C15 CaPt2 [No. 227] by DFT-r2SCAN -> root-mean-square band velocity at EF 4.95 10⁵ m/s, ωp (E ∥ a) 4.85 eV, b-axis plasma frequency 4.85 eV, ħω_p,c 4.85 eV
β-Nb2N by DFT-r2SCAN -> root-mean-square band velocity at EF 4.56 10⁵ m/s, ωp (E ∥ a) 3.55 eV, b-axis plasma frequency 3.55 eV, ħω_p,c 4.48 eV
Ca2ZnN [No. 63] by DFT-r2SCAN -> root-mean-square band velocity at EF 4.88 10⁵ m/s, ωp (E ∥ a) 4.26 eV, b-axis plasma frequency 0.58 eV, ħω_p,c 3.51 eV
NiRh2S4 [No. 227] by DFT-r2SCAN -> root-mean-square band velocity at EF 2.41 10⁵ m/s, ωp (E ∥ a) 2.12 eV, b-axis plasma frequency 2.12 eV, ħω_p,c 2.12 eV
Pd4GaSn [No. 31] by DFT-r2SCAN -> root-mean-square band velocity at EF 6.21 10⁵ m/s, ωp (E ∥ a) 4.59 eV, b-axis plasma frequency 3.39 eV, ħω_p,c 3.27 eV
Mg2NiZn3 [No. 166] by DFT-r2SCAN -> root-mean-square band velocity at EF 7.92 10⁵ m/s, ωp (E ∥ a) 5.85 eV, b-axis plasma frequency 5.85 eV, ħω_p,c 5.33 eV
Ti4GaSn [No. 187] by DFT-r2SCAN -> root-mean-square band velocity at EF 2.32 10⁵ m/s, ωp (E ∥ a) 1.84 eV, b-axis plasma frequency 1.84 eV, ħω_p,c 2.80 eV
ZrNiSi [No. 62] by DFT-r2SCAN -> root-mean-square band velocity at EF 2.44 10⁵ m/s, ωp (E ∥ a) 1.03 eV, b-axis plasma frequency 1.31 eV, ħω_p,c 1.22 eV